Tl₂MnScO₆ [P1, No. 1] was studied in r²SCAN shifted to the HSE06 gap, where its calculated absorption edge offset above Eg equals 0.03 eV, its direct-transition absorption onset at α = 10 × 10⁴ cm⁻¹ equals 3.48 eV, its 589 nm absorption coefficient due to k-conserving transitions equals 4.4 per μm and its theoretical maximum power conversion efficiency of a 0.5 μm thick solar cell from direct absorption equals 28.8 %.
Within r²SCAN+rVV10 shifted to the HSE06 gap, Fr₂Cd₂Te₃ [C2/m, No. 12] is found to have a calculated absorption edge offset above Eg of 0.09 eV, a direct-transition absorption onset at α = 10 × 10⁴ cm⁻¹ of 2.81 eV, a 589 nm absorption coefficient due to k-conserving transitions of 1.3 per μm and a theoretical maximum power conversion efficiency of a 0.5 μm thick solar cell from direct absorption of 24.3 %.
Within r²SCAN shifted to the HSE06 gap + SOC, Rb2LaYTe4 [P2/m] is found to have a calculated absorption edge offset above Eg of 0.66 eV, a direct-transition absorption onset at α = 10 × 10⁴ cm⁻¹ of 2.70 eV, a 589 nm absorption coefficient due to k-conserving transitions of 0.014 per μm and a theoretical maximum power conversion efficiency of a 0.5 μm thick solar cell from direct absorption of 9.6 %.
Na₂CaBiH [P4/mmm, No. 123] was studied in r²SCAN shifted to the HSE06 gap, where its calculated absorption edge offset above Eg equals 1.11 eV, its direct-transition absorption onset at α = 10 × 10⁴ cm⁻¹ equals 2.10 eV, its 589 nm absorption coefficient due to k-conserving transitions equals 10 per μm and its theoretical maximum power conversion efficiency of a 0.5 μm thick solar cell from direct absorption equals 7.6 %.